First-principles data

- Ti₂TaNbCo₄Al₄ (Cm): MS0 (remark: doubtful: it includes the strain energy of another functional's geometry) alloy formation enthalpy from the Amm2 parent compounds TiTaCo₂Al₂ and TiNbCo₂Al₂ -0.313 meV per atom